Computed values

We ran r2SCAN on GdMg2Cu9 (P63/mmc) and found that its d$_{NN}$(Cu–Cu) is 2.45 Å, its minimum gadolinium–copper bond distance d$_{min}$ is 2.87 Å and its minimum magnesium–copper bond distance d$_{min}$ is 2.87 Å.
We ran r²SCAN+rVV10 on Zr4Te5Se (C2/m) and found that its minimum zirconium–selenium bond distance d$_{min}$ is 2.63 Å and its minimum zirconium–tellurium bond distance d$_{min}$ is 2.88 Å.
When CoRuIr$_6$ (P4/mmm) is calculated with r2SCAN, the minimum cobalt–iridium bond distance d$_{min}$ is 2.69 Å, the d$_{NN}$(Ir–Ir) is 2.69 Å and the minimum ruthenium–iridium bond distance d$_{min}$ is 2.69 Å.
When Ca$_4$PtAgAu$_2$ (R-3m) is calculated with r2SCAN, the minimum calcium–platinum bond distance d$_{min}$ is 2.97 Å, the minimum calcium–gold bond distance d$_{min}$ is 3.04 Å and the minimum calcium–silver bond distance d$_{min}$ is 3.15 Å.
When Ti$_4$Ir$_2$Cu$_3$ (P-3m1) is calculated with r2SCAN, the d$_{NN}$(Cu–Cu) is 2.53 Å, the minimum titanium–iridium bond distance d$_{min}$ is 2.58 Å, the minimum titanium–copper bond distance d$_{min}$ is 2.64 Å and the d$_{NN}$(Ti–Ti) is 2.66 Å.
When Rb$_2$AgCuBr$_5$ (Cmc2$_1$) is calculated with r²SCAN+U+rVV10, the minimum copper–bromine bond distance d$_{min}$ is 2.38 Å, the minimum silver–bromine bond distance d$_{min}$ is 2.74 Å and the minimum rubidium–bromine bond distance d$_{min}$ is 3.30 Å.
When ScRhPd2 (P4/mmm) is calculated with r2SCAN, the d$_{NN}$(Pd–Pd) is 2.78 Å and the minimum scandium–rhodium bond distance d$_{min}$ is 2.78 Å.
We ran r²SCAN+rVV10 on LaHgTc$_2$O$_8$ (P-3m1) and found that its minimum technetium–oxygen bond distance d$_{min}$ is 1.70 Å, its minimum lanthanum–oxygen bond distance d$_{min}$ is 2.40 Å and its minimum mercury–oxygen bond distance d$_{min}$ is 3.11 Å.
When C$_{11}$H$_{10}$Cl$_2$CuIN$_2$S$_2$ (P-1) is calculated with r²SCAN+rVV10, the minimum copper–iodine bond distance d$_{min}$ is 2.61 Å.
When Mg4PtSn (C2/c) is calculated with r2SCAN, the minimum magnesium–platinum bond distance d$_{min}$ is 2.64 Å and the minimum magnesium–tin bond distance d$_{min}$ is 2.97 Å.
We ran r2SCAN on LaPdAuSn (P-6m2) and found that its minimum palladium–tin bond distance d$_{min}$ is 2.76 Å, its minimum lanthanum–palladium bond distance d$_{min}$ is 2.96 Å, its minimum gold–tin bond distance d$_{min}$ is 2.98 Å and its minimum lanthanum–gold bond distance d$_{min}$ is 3.12 Å.
We ran r2SCAN on NiPtGa$_6$ (C2/m) and found that its minimum nickel–gallium bond distance d$_{min}$ is 2.38 Å and its minimum platinum–gallium bond distance d$_{min}$ is 2.51 Å.
When Mg$_2$Rh$_2$IrZn$_5$ (P4/mbm) is calculated with r2SCAN, the minimum rhodium–zinc bond distance d$_{min}$ is 2.50 Å, the minimum magnesium–rhodium bond distance d$_{min}$ is 2.53 Å and the minimum iridium–zinc bond distance d$_{min}$ is 2.67 Å.
We ran r2SCAN on Hf$_3$ZrAl$_8$ (R3m) and found that its d$_{NN}$(Al–Al) is 2.63 Å, its minimum hafnium–aluminum bond distance d$_{min}$ is 3.07 Å and its minimum zirconium–aluminum bond distance d$_{min}$ is 3.09 Å.
When K$_3$Tl$_3$RuO$_8$ (C2/m) is calculated with r2SCAN, the minimum ruthenium–oxygen bond distance d$_{min}$ is 1.99 Å, the minimum thallium–oxygen bond distance d$_{min}$ is 2.18 Å and the minimum potassium–oxygen bond distance d$_{min}$ is 2.69 Å.
When RbS$_3$ (P-1) is calculated with r²SCAN+rVV10, the d$_{NN}$(S–S) is 1.97 Å and the minimum rubidium–sulfur bond distance d$_{min}$ is 3.40 Å.